Computed values

According to r2SCAN on HSE06 geometries, Li on Zn's site next to a vacancy of O in InGaZnO4 (P2/m) (Ga and Zn ordered in rows, charge 0, spin 1/2, on the O site with 3 In and 1 Zn at a mean 2.12 Å, about Cs symmetry, nucleus: Ga with 5 O at 1.86 to 2.14 Å, 3.61 Å from the atom with the most spin, mean of 2 alike) (remark: this charge is never the stable one; the isotropic part lacks core polarization; in a test radical the isotropic part was over 25% off the all-electron value) has an A_iso(⁶⁹Ga) of 69.9 MHz and a b(⁶⁹Ga) (axial hf term, A∥ = a + 2b) of 1.49 MHz.

At the rev-vdW-DF2 on r2SCAN+rVV10 geometries level, the reaction Si-O + CH3OH → Si-OCH3 + H-O of one molecule with one Si-O bond in amorphous SiO2 (at one 1.64 Å bond picked for a low transition state, with the attacked Si bonded to 4 O, and the leaving O to 2 Si at an angle of 128° to the bond) (remark: the same calculation in r2SCAN+rVV10 missed its lab check on reaction energies; a learned potential made the glass) shows a reaction energy ΔE referenced to the isolated molecule and the bare glass, negative if favorable of -0.59 eV.